Simulation summary

BiMgLi₂ (P4/mmm, #123) | PBE+D3(BJ) | formation energy -0.38 eV atom⁻¹